Formula & Case & Functional & Remark & Result \\
\hline
chlorine-covered germanium (111) surface & reaction GeCl2(g) + Cl* → GeCl3* (insertion in a surface bond) at a surface Ge atom, slab model with a 1.25 nm² lateral cell & HSE06-D3(BJ)//r2SCAN+rVV10 with a CCSD(T) cluster correction & not checked against measurements & activation energy from the adsorbed state 1.19 eV; transition-state energy relative to the separated reactants 0.82 eV; reverse reaction barrier 1.07 eV; overall barrier height, largest energy difference between any state and a later, higher one 1.19 eV \\
SiO$_{2}$(101) surface in the α-cristobalite phase with a silanol number of 4.9 OH/nm² (single silanols) & etch step (*NH)SiF3 + HCl(g) → *NH2 + SiClF3(g) (HCl breaking the last Si-N back bond), simulation box with 1.63 nm² in-plane area & HSE06-D3(BJ)//r2SCAN+rVV10 with a CCSD(T) cluster correction & r2SCAN+rVV10 missed its lab check on barriers; a higher saddle may lie on the way; the reference surface relaxed to a lower form; the saddle covers only a later part of the step & activation energy from the adsorbed state 0.31 eV; transition-state energy relative to the separated reactants -0.08 eV; effective activation energy E$_{a}$,eff (largest rise from any state to any subsequent state, desorption included) 0.48 eV \\